Calculated properties

Task: estimate the r2SCAN+rVV10 result for Ti(0001) on Al-ended V2AlC(0001) (211 MAX structure).
Answer: interfacial distance 2.29 angstrom

Q: What does r2SCAN+rVV10 give for the Rh(001)/CaZrO<sub>3</sub>(001) interface?
A: The interfacial distance is 1.67 angstrom.

Task: estimate the r2SCAN+rVV10 result for Ta(110) on Pt-ended PtCoO2(0001) (delafossite structure).
Answer: interfacial distance 2.18 angstrom

Task: estimate the r2SCAN+rVV10 result for the Os(0001)/Sc<sub>2</sub>Si<sub>2</sub>O<sub>7</sub>(111) interface.
Answer: interfacial distance 1.88 angstrom

Task: estimate the r2SCAN+rVV10 result for TiN(001) on YF3(001) (β-YF3 structure).
Answer: interfacial distance 2.03 angstrom

Task: estimate the r2SCAN+rVV10 result for the Ag(001)/CdF<sub>2</sub>(111) interface.
Answer: interfacial distance 2.24 angstrom

Task: estimate the r2SCAN+rVV10 result for Pt(001) on BaO(001) (rock salt structure).
Answer: interfacial distance 2.54 angstrom

Task: estimate the r2SCAN+rVV10 result for the Bi(0001)/LaGaO<sub>3</sub>(100) interface.
Answer: interfacial distance 2.61 angstrom

Task: estimate the r2SCAN+rVV10 result for the TiN(001)/NbN(110) interface.
Answer: interfacial distance 2.09 angstrom

Task: estimate the r2SCAN+rVV10 result for the CoAl(110)/KBr(110) interface.
Answer: interfacial distance 2.64 angstrom

Task: estimate the r2SCAN+rVV10 result for Ir(111) on InTaO4(010) (wolframite structure).
Answer: interfacial distance 2.01 angstrom

Q: What does r2SCAN+rVV10 give for Mg(0001) on Mg-ended KMgF3(001) (cubic perovskite structure)?
A: The interfacial distance is 2.42 angstrom.

Q: What does r2SCAN+rVV10 give for the Ir(111)/TiSi-ended Ti<sub>5</sub>Si<sub>3</sub>(0001) interface?
A: The interfacial distance is 1.84 angstrom.

Q: What does r2SCAN+rVV10 give for the RuAl(110)/CaF<sub>2</sub>(110) interface?
A: The interfacial distance is 2.10 angstrom.

Task: estimate the r2SCAN+rVV10 result for the Cr(110)/Na<sub>2</sub>O(111) interface.
Answer: interfacial distance 2.99 angstrom

Q: What does r2SCAN+rVV10 give for Ru(0001) on Mo2C(111) (ζ-Fe2N structure)?
A: The interfacial distance is 1.60 angstrom.

Task: estimate the r2SCAN+rVV10 result for the CuPd(110)/Si-ended La<sub>2</sub>SiO<sub>5</sub>(010) interface.
Answer: interfacial distance 1.78 angstrom

Q: What does r2SCAN+rVV10 give for the Ag(111)/BAs(110) interface?
A: The interfacial distance is 2.10 angstrom.

Q: What does r2SCAN+rVV10 give for the Pt(111)/BaSO<sub>4</sub>(100) interface?
A: The interfacial distance is 2.20 angstrom.

Task: estimate the r2SCAN+rVV10 result for the Ni(001)/YOF(0001) interface.
Answer: interfacial distance 2.09 angstrom

Task: estimate the r2SCAN+rVV10 result for the Sb(0001)/NaTaO<sub>3</sub>(120) interface.
Answer: interfacial distance 2.51 angstrom

Task: estimate the r2SCAN+rVV10 result for the Sn(100)/Sn-ended SrSnO<sub>3</sub>(010) interface.
Answer: interfacial distance 2.18 angstrom

Q: What does r2SCAN+rVV10 give for Ir(111) on Nb2O5(100) (B-type pentoxide structure)?
A: The interfacial distance is 2.03 angstrom.

Q: What does r2SCAN+rVV10 give for the Ga(010)/TiO2-ended SrTiO<sub>3</sub>(001) interface?
A: The interfacial distance is 1.76 angstrom.

Q: What does r2SCAN+rVV10 give for the W(110)/ZnTiO<sub>3</sub>(0001) interface?
A: The interfacial distance is 2.00 angstrom.

Q: What does r2SCAN+rVV10 give for the CoAl(110)/polar orthorhombic hafnia-type ZrO<sub>2</sub>(110) interface?
A: The interfacial distance is 1.75 angstrom.

Task: estimate the r2SCAN+rVV10 result for RuAl(110) on SrO(110) (rock salt structure).
Answer: interfacial distance 2.30 angstrom

Q: What does r2SCAN+rVV10 give for Au(001) on HfO2(001) (tetragonal zirconia structure)?
A: The interfacial distance is 2.19 angstrom.

Q: What does r2SCAN+rVV10 give for the Pd(111)/ThO<sub>2</sub>(110) interface?
A: The interfacial distance is 2.27 angstrom.

Q: What does r2SCAN+rVV10 give for Ni(111) on Zr-ended SrZrO3(101) (orthorhombic perovskite structure)?
A: The interfacial distance is 2.09 angstrom.

Q: What does r2SCAN+rVV10 give for Al(001) on CaF2(111) (fluorite structure)?
A: The interfacial distance is 2.10 angstrom.

Task: estimate the r2SCAN+rVV10 result for the Pt<sub>3</sub>Sn(111)/Ta<sub>2</sub>O<sub>5</sub>(110) interface.
Answer: interfacial distance 2.19 angstrom